wurtzite GaN (space group P63mc), Ca on Ga's site next to Fe on Ga's site, charge -1, spin 5/2, about Cs symmetry, nucleus: Ga with 4 N at 1.89 to 1.97 Å, 3.29 Å from the atom with the most spin, mean of 2 alike
functional: HSE06 hybrid DFT
remark: the isotropic part lacks core polarization
smallest-magnitude principal value of the ⁶⁹Ga hyperfine tensor: 5.73 MHz
⁶⁹Ga principal hyperfine coupling constant (second largest in magnitude): 6.35 MHz
largest-magnitude principal value of the ⁶⁹Ga hyperfine tensor: 8.52 MHz